monoclinic sodium triniobate in P2_1/c was studied in DFT (r2SCAN), where its energy of formation equals -2.85 eV per atom.